| crystal | case | method | remark | E − E(F on surface) [eV] |
|---|---|---|---|---|
| subsurface interstitial F under the Al-terminated RuAl(100) surface | the most weakly bound atom of an adsorbed layer of 5.6 F atoms/nm² (4 per cell), with the others left on the surface, most stable site 2.15 to 4.3 Å deep | rev-vdW-DF2 | this method missed its lab check on pure metals; reference state: has an imaginary mode, so a lower structure may lie near | 4.96 |
| subsurface interstitial F under the Co/Si-terminated CoSi(100) surface | 1.3 F atoms/nm², most stable site up to 2.15 Å deep | RPBE on rescaled rev-vdW-DF2 geometries | the same calculation in rev-vdW-DF2 missed its lab check on pure metals | 5.28 |